Simulation summary

We ran r2SCAN+rVV10 on HgSnAs2 in R-3m and found that its magnetic moment is 0.00 μB/atom.
When tetragonal LaTaN2S (201) in P4mm is calculated with r2SCAN+D4 (remark: may be polar), the surface energy is 1.31 J/m2.
We ran r²SCAN on Ti3Mo13 in Amm2 and found that its formation energy is -0.10 eV/atom.
When BaMoO3F2 in P-1 is calculated with HSE, the formation energy is -2.79 eV/atom.
When Bi2SiTe5 in R-3m is calculated with r2SCAN+rVV10, the volume is 31.5 Å³/atom.
When alpha-quartz silica in P3221 is calculated with r²SCAN, the magnetic moment is 0.00 μB/atom.
We ran r²SCAN on glaserite-type tripotassium sodium diselenate and found that its shear modulus is 21 GPa and its Young's modulus is 52 GPa.
When FePd7Be8 in Fd-3m is calculated with r²SCAN, the shear modulus is 96.1 GPa and the Young's modulus is 244 GPa.
When orthorhombic KBa2SrCrTiRu2O12 in Cmme is calculated with r²SCAN, the largest atomic moment is 2.13 μB, the magnetisation is 0.00 T and the lead of parallel spins over the best other order is -251 meV per magnetic atom.
When calcite-type magnesium carbonate is calculated with r²SCAN, the formation energy is -2.22 eV/atom. Experiment gives MgCO3 (R-3c) a formation enthalpy of -1096 kJ/mol (298 K).
When orthorhombic CaCrSb in Pnma is calculated with r2SCAN+rVV10, the bulk modulus is 57 GPa.
We ran r²SCAN on ThGaSi in I41md and found that its formation energy is -0.65 eV/atom.